We ran PBE on orthorhombic Ni4Y3Ge4 (space group Immm) and found that its magnetic moment per atom is 0.00 μ_B/atom.
When trigonal Mn2Sb2Te5 (space group P-3m1) (spins ferromagnetic) is calculated with HSEsol, the magnetic moment per atom is 1.11 μ_B/atom.
When Pr3InN (space group Pm-3m) is calculated with PBEsol, the magnetic moment per atom is 1.37 μ_B/atom.
We ran WC on PdRhCo4Pt2 (space group P2/m) and found that its magnetic moment per atom is 1.10 μ_B/atom.
We ran PBE+U on alpha′-V2NaO5 (started as Pmmn) and found that its magnetic moment per atom is 0.12 μ_B/atom.
We ran PBE on NaNdZr2O6 (space group Fm-3m) and found that its magnetic moment per atom is 0.30 μ_B/atom.
We ran LDA on a two-dimensional crystal of Cr3Se4 and found that its magnetic moment per atom is 1.43 μ_B/atom.
When fcc Ni is calculated with WC, the magnetic moment per atom is 0.60 μ_B/atom. Experiment gives it a saturation moment per atom of 0.606 μB (fcc, 0 K).
We ran PBEsol on orthorhombic FeAs (space group Pnma) (on the lattice of FeP) and found that its magnetic moment per atom is 0.00 μ_B/atom.
When orthorhombic FeCdO2 (space group Pmmm) is calculated with PBE, the magnetic moment per atom is 0.00 μ_B/atom.
We ran PBEsol on monoclinic NiCo5Ru (space group Cm) (+2.4% uniaxial strain along [010]) and found that its magnetic moment per atom is 1.23 μ_B/atom.
We ran BLYP on cubic Ni2CoMo (space group F-43m) and found that its magnetic moment per atom is 0.21 μ_B/atom.